{"compound": "Pca2_1 Hf₀.₅Zr₀.₅O₂ (010) slab in vacuum (6 cation layers)", "system": "c-axis polarization, alternating hafnium and zirconium planes, H₂O uptake of 4 per 27 Å² per side", "method": "HSE06 on r2SCAN+rVV10 geometries", "remark": "the same calculation in r2SCAN+rVV10 missed its lab check; the bare film is only metastable", "energy change from the bare film (per H2O taken up, negative if favorable) [eV]": -1.036}